Calculated properties

Ta4AuC2P (P-6m2) / PBEsol / lowest optical phonon at the zone centre (negative if imaginary): 72.34 cm⁻¹ / resistivity from phonons at 300 K (in the basal plane): 24.34 μΩ cm / resistivity from phonons at 300 K (along c): 42.49 μΩ cm / electron-phonon coupling constant λ: 0.428 / electrons' mean free path at 300 K: 5.803 nm
Co₄P₄SeS₃ (R3), ε_biax = +2.4% in the (101̄0) plane / r²SCAN / lowest optical phonon at the zone centre (negative if imaginary): 180.8 cm⁻¹ / mean electronic relative permittivity: 18.09 / long-wavelength refractive index (mean over directions): 4.253
Rb₂CdGeS₄ (I4̄) / r²SCAN / lowest optical phonon at the zone centre (negative if imaginary): 46.65 cm⁻¹ / mean electronic relative permittivity: 4.203 / long-wavelength refractive index (mean over directions): 2.050 / birefringence (extraordinary less ordinary index): -0.100
BaSrCaAs2 (Cmc21) / PET-OMAD-S (machine-learned potential) / lowest optical phonon at the zone centre (negative if imaginary): 53.08 cm⁻¹
Ta₄CuPtAl₄ (Amm2) / HSE06 / lowest optical phonon at the zone centre (negative if imaginary): 85.11 cm⁻¹
PdPt₂As₂ (R3̄m) / PET-OMat-S (machine-learned potential) / lowest optical phonon at the zone centre (negative if imaginary): 46.72 cm⁻¹
Hf₂PdAl₃ (R3̄m) / r²SCAN / lowest optical phonon at the zone centre (negative if imaginary): 113.5 cm⁻¹
HfZrCTe (P-6m2) / PET-OMAD-S (machine-learned potential) / lowest optical phonon at the zone centre (negative if imaginary): 72.75 cm⁻¹
PbRuTeO₆ (P312), ε_biax = -2% in the (0001) plane / PBEsol / lowest optical phonon at the zone centre (negative if imaginary): 81.74 cm⁻¹
Fe₂CoPt₃ (P2/m) / EAM (force field) / lowest optical phonon at the zone centre (negative if imaginary): 59.36 cm⁻¹
SnSe (P3m1), on the lattice of GeSe / LDA (remark: doubtful: it relaxed to a cell whose proportions differ from the given one's by over 8%) / lowest optical phonon at the zone centre (negative if imaginary): 84.32 cm⁻¹
Sc₂Sn (I4/mmm) / PBEsol / lowest optical phonon at the zone centre (negative if imaginary): 145.5 cm⁻¹
LuTeF (R3̄m) / PBEsol / lowest optical phonon at the zone centre (negative if imaginary): 25.32 cm⁻¹
Ge₂STe (R3m), under 4 GPa / r2SCAN+rVV10 / lowest optical phonon at the zone centre (negative if imaginary): 65.50 cm⁻¹
indium sesquioxide (In₂O₃) (P6₃/mmc), under 4 GPa / LDA / lowest optical phonon at the zone centre (negative if imaginary): 67.80 cm⁻¹
Mg₂CdZnO₄ (I4̄2m) / HSE06 / lowest optical phonon at the zone centre (negative if imaginary): 133.5 cm⁻¹
RuSn2 (I4/mcm), +2% biaxial strain in the (110) plane / PBEsol / lowest optical phonon at the zone centre (negative if imaginary): 72.35 cm⁻¹
antimonselite (antimony(III) selenide), ε_biax = -2% in the (100) plane / HSE06+D3 / lowest optical phonon at the zone centre (negative if imaginary): 14.56 cm⁻¹
ScGeSe₃ (Cmc2₁), ε_biax = -0.5% in the (010) plane / rVV10 / lowest optical phonon at the zone centre (negative if imaginary): 28.70 cm⁻¹
CaZnGe2 (R-3m) / PBEsol / lowest optical phonon at the zone centre (negative if imaginary): 60.56 cm⁻¹
Rb₂CdF₆ (Fm3̄m) / HSE06 (remark: doubtful: the run may have ended in a false, metastable or unconverged electronic or spin state) / lowest optical phonon at the zone centre (negative if imaginary): -273.8 cm⁻¹
Mg₂AlNbO₆ (R3) / r²SCAN / lowest optical phonon at the zone centre (negative if imaginary): 216.4 cm⁻¹ / mean electronic relative permittivity: 3.923 / long-wavelength refractive index (mean over directions): 1.981 / birefringence (extraordinary less ordinary index): -0.012
NaAgLiSb (P6₃mc), ε_biax = -1% in the (0001) plane / r²SCAN / lowest optical phonon at the zone centre (negative if imaginary): 42.97 cm⁻¹
BaSrAsI (R3m) / optB88-vdW / lowest optical phonon at the zone centre (negative if imaginary): 57.55 cm⁻¹